{"compound": "CoCp(CO)2 adsorbed on bare Si0.5Ge0.5(100), with buckled dimers (p(2×2))", "system": "coverage 0.82 per nm², intact", "method": "RPBE-D3//r²SCAN+rVV10", "remark": "the same calculation in r2SCAN+rVV10 missed its lab check; partly dissociated, with a bond stretched by over 18%; one random arrangement of the alloy", "adsorption energy E_ads (negative = exothermic) [eV]": -1.21}
{"compound": "(benzene)(1,3-cyclohexadiene)ruthenium adsorbed on Si(100)-(2×1), with one OH and one H on each dimer, and every OH on the same side of the row", "system": "coverage 0.85 per nm², intact", "method": "HSE06-D3//r²SCAN+rVV10", "remark": "not checked against measurements", "adsorption energy E_ads (negative = exothermic) [eV]": -0.85}
{"compound": "atomic Cl adsorbed on Si-terminated PtSi(011) (axes b < a < c)", "method": "RPBE//rev-vdW-DF2", "remark": "the same calculation in rev-vdW-DF2 missed its lab check", "E_ads (negative if bound) [eV]": -3.49, "energy of formation from HCl(g) and H2(g) [eV]": -1.28}
{"compound": "pyridine adsorbed on α-cristobalite SiO2(101) with 2.4 OSiMe3 and 2.4 OH per nm²", "system": "coverage 0.61 per nm², intact", "method": "RPBE-D3//r²SCAN+rVV10", "remark": "not checked against measurements; one of several forms of this termination", "adsorption energy E_ads (negative = exothermic) [eV]": -0.73}
{"compound": "Si2H6 on acac-precovered Ru(0001) (2.5 acac/nm²)", "system": "1.59 nm² cell, acac: acetylacetonate", "method": "optB88-vdW//rev-vdW-DF2", "remark": "the same calculation in rev-vdW-DF2 missed its lab check on clean surfaces; an adsorbate has partly split; an adsorbed state may be short-lived; it may split as it lands", "E_ads (negative if bound) [eV]": -3.82}
{"compound": "one more CH3 adsorbate on a Rh(111) slab preloaded with 7.9 CH3 per nm²", "system": "1.01 nm² cell", "method": "rev-vdW-DF2", "remark": "this method missed its lab check on clean surfaces; the layer rearranges into a higher form than its reference, and a lower one may exist; the search may have missed a lower arrangement of the layer", "E_ads (negative if bound) [eV]": -1.18, "coverage-induced change in adsorption energy from the clean surface (positive if weaker) [eV]": 0.95}
{"compound": "SiMe3(NMe2) adsorbed on fluorinated β-Ga2O3(010), with 2.9 terminal F and 8.7 bridging F per nm²", "system": "coverage 0.73 per nm², intact", "method": "rev-vdW-DF2//r²SCAN+rVV10", "remark": "not checked against measurements; the surface is metastable, as it has a lower form", "adsorption energy E_ads (negative = exothermic) [eV]": -1.57}
{"compound": "clean p(2×2) Ge(100) with tilted (buckled) surface dimers and adsorbed SiHCl3", "system": "coverage 0.78 per nm², intact", "method": "r²SCAN+rVV10", "remark": "this method missed its lab check; at best metastable, as a reacted form is lower in r2SCAN+rVV10", "adsorption energy E_ads (negative = exothermic) [eV]": -0.48}
{"compound": "N2-adsorbed hydroxylated α-Al2O3 (0001) surface, 15.3 bridging OH groups/nm²", "system": "coverage 0.73 per nm², intact", "method": "r²SCAN+rVV10", "remark": "not checked against measurements", "adsorption energy E_ads (negative = exothermic) [eV]": -0.15}
{"compound": "atomic N adsorbed on aminated monoclinic HfO2(001), with 3.8 bridging NH2 and 3.8 bridging OH per nm²", "system": "coverage 0.95 per nm²", "method": "HSE06-D3//r²SCAN+rVV10", "remark": "not checked against measurements; the surface is metastable, as it has a lower form; at best metastable, as a reacted form is lower in r2SCAN+rVV10; a bond of the surface opens", "adsorption energy E_ads (negative = exothermic) [eV]": -1.64, "ΔE_ads relative to ½ N2(g) [eV]": 3.26}
{"compound": "SiMe3(OH) adsorbed on hydroxylated monoclinic ZrO2(-111), with 4.5 bridging OH per nm²", "system": "coverage 0.75 per nm², intact", "method": "HSE06-D3//r²SCAN+rVV10", "remark": "not checked against measurements; at best metastable, as a reacted form is lower in r2SCAN+rVV10; a bond of the surface opens", "adsorption energy E_ads (negative = exothermic) [eV]": -1.60}
{"compound": "SiCl4/δ-Ni2Si(100) (Ni-terminated, axes b < a < c)", "method": "rev-vdW-DF2", "remark": "this method missed its lab check", "E_ads (negative if bound) [eV]": -0.95, "energy of formation from HCl(g), SiH4(g) and H2(g) [eV]": -4.10}
{"compound": "atomic N adsorbed on hydroxylated bixbyite Y2O3(111), with 3.1 bridging OH per nm²", "system": "coverage 0.52 per nm²", "method": "rev-vdW-DF2//r²SCAN+rVV10", "remark": "not checked against measurements; a bond of the surface opens", "adsorption energy E_ads (negative = exothermic) [eV]": -2.24, "ΔE_ads relative to ½ N2(g) [eV]": 2.92}
{"compound": "Al(C2H5)2Cl* on Al/Sc-terminated Al3Sc(111)", "method": "rev-vdW-DF2", "remark": "this method missed its lab check", "E_ads (negative if bound) [eV]": -1.69, "formation energy (reference phases: Al(s), CH4(g), HCl(g), H2(g)) [eV]": 0.03}
{"compound": "TiCl3 adsorbed on the TiSi2 (131) facet terminated by silicon and titanium (C54 structure, a axis shortest, c axis longest)", "method": "rev-vdW-DF2", "remark": "this method missed its lab check", "E_ads (negative if bound) [eV]": -4.41, "formation energy referenced to solid Ti and gas-phase HCl and H2 [eV]": -7.08}
{"compound": "MoCl5 adsorbed on Mo(321)", "method": "optB88-vdW//rev-vdW-DF2", "remark": "the same calculation in rev-vdW-DF2 missed its lab check; some starts fell apart, so it may be short-lived", "E_ads (negative if bound) [eV]": -6.90, "formation energy referenced to solid Mo and gas-phase HCl and H2 [eV]": -7.92}
{"compound": "SiH2Cl2 adsorbed on fluorinated rutile SnO2(110), with 4.7 terminal F and 4.7 bridging F per nm²", "system": "coverage 0.78 per nm², intact", "method": "RPBE-D3//r²SCAN+rVV10", "remark": "not checked against measurements; depends on the slab's thickness; at best metastable, as a reacted form is lower in r2SCAN+rVV10", "adsorption energy E_ads (negative = exothermic) [eV]": -0.28}
{"compound": "OH adsorption complex on clean Pd(111)", "system": "coverage 0.95 per nm², intact", "method": "rev-vdW-DF2", "remark": "the same calculation in r2SCAN+rVV10 missed its lab check", "adsorption energy E_ads (negative = exothermic) [eV]": -2.64}
{"compound": "HfCl4 adsorbed on a freestanding MoS2 monolayer with one S vacancy per 16 top-layer S sites", "system": "coverage 0.72 per nm², intact", "method": "rev-vdW-DF2//r²SCAN+rVV10", "remark": "not checked against measurements", "adsorption energy E_ads (negative = exothermic) [eV]": -0.48}
{"compound": "CH3CCH on the Al-terminated (100) surface of RuAl", "method": "optB88-vdW//rev-vdW-DF2", "remark": "the same calculation in rev-vdW-DF2 missed its lab check; the program warned about an electronic state", "E_ads (negative if bound) [eV]": -1.75, "energy of formation from CH4(g) and H2(g) [eV]": 3.02}
{"compound": "SiBrCl3 on the Si-terminated (10-12) surface of NbSi2", "method": "optB88-vdW//rev-vdW-DF2", "remark": "the same calculation in rev-vdW-DF2 missed its lab check", "E_ads (negative if bound) [eV]": -0.55, "formation energy (gas-phase reference states: HCl, SiH4, HBr, H2) [eV]": -3.76}
{"compound": "RuO4 on a hydroxylated hexagonal La2O3(0001) slab with 10.0 surface OH per nm²", "system": "coverage 0.83 per nm², intact", "method": "rev-vdW-DF2//r²SCAN+rVV10", "remark": "not checked against measurements; one of several forms of this termination; the surface is metastable, as it has a lower form", "adsorption energy E_ads (negative = exothermic) [eV]": -0.80}
{"compound": "Ta(NMe2)5 adsorbed on hydroxylated anatase TiO2(001), with 4.7 terminal OH per nm²", "system": "coverage 0.78 per nm², intact", "method": "rev-vdW-DF2//r²SCAN+rVV10", "remark": "not checked against measurements; the gap nearly closes, so it's sensitive to the cell and method; the real surface's reconstruction is left out; at best metastable, as a reacted form is lower in r2SCAN+rVV10", "adsorption energy E_ads (negative = exothermic) [eV]": -0.74}
{"compound": "CO adsorbed on TiN(111), with a full layer of O in the places of the next N, and H on one O in three", "system": "coverage 1.08 per nm², intact", "method": "r²SCAN+rVV10", "remark": "not checked against measurements; an idealized termination", "adsorption energy E_ads (negative = exothermic) [eV]": -0.27}
{"compound": "CO adsorbed on Ir(111) with an O precoverage of 5.8 nm⁻²", "system": "1.03 nm² cell", "method": "rev-vdW-DF2", "remark": "this method missed its lab check on clean surfaces", "E_ads (negative if bound) [eV]": -2.12, "coverage-induced change in adsorption energy from the clean surface (positive if weaker) [eV]": 0.06}
{"compound": "HI adsorbate on a Sc/Si-terminated ScSi(010) slab (bulk axes c < a < b)", "method": "r²SCAN+rVV10//rev-vdW-DF2", "remark": "the same calculation in rev-vdW-DF2 missed its lab check", "E_ads (negative if bound) [eV]": -0.70}
{"compound": "ZrI4 adsorption complex on clean Cu(111)", "system": "coverage 1.14 per nm², intact", "method": "rev-vdW-DF2", "remark": "the same calculation in r2SCAN+rVV10 missed its lab check", "adsorption energy E_ads (negative = exothermic) [eV]": -2.44}
{"compound": "SiMe3(NHSiMe3) adsorbed on a free sheet of graphene", "system": "coverage 0.77 per nm², intact", "method": "r²SCAN+rVV10", "remark": "not checked against measurements", "adsorption energy E_ads (negative = exothermic) [eV]": -0.52}
{"compound": "Co(tmeda)Cl2 adsorbed on Co/Si-terminated CoSi(100)", "system": "tmeda: tetramethylethylenediamine", "method": "rev-vdW-DF2", "remark": "this method missed its lab check", "E_ads (negative if bound) [eV]": -3.72, "ΔE_form, energy zero set by solid Co and CH4, NH3, HCl and H2 gases [eV]": 1.43}
{"compound": "adsorbed OH on clean GaAs(110)", "system": "coverage 0.74 per nm², intact", "method": "r²SCAN+rVV10", "remark": "this method missed its lab check", "adsorption energy E_ads (negative = exothermic) [eV]": -2.63}
{"compound": "surface-bound F atom on Si-terminated CoSi2(111)", "method": "r²SCAN+rVV10//rev-vdW-DF2", "remark": "the same calculation in rev-vdW-DF2 missed its lab check", "E_ads (negative if bound) [eV]": -4.88, "energy of formation from HF(g) and H2(g) [eV]": -1.21}
{"compound": "SiH3I* on mixed Ru/Si-terminated RuSi(110) (CsCl structure)", "method": "r²SCAN+rVV10//rev-vdW-DF2", "remark": "the same calculation in rev-vdW-DF2 missed its lab check; a pose with a barely broken bond is lower; some starts fell apart, so it may be short-lived", "E_ads (negative if bound) [eV]": -1.98, "energy of formation from SiH4(g), HI(g) and H2(g) [eV]": -2.67}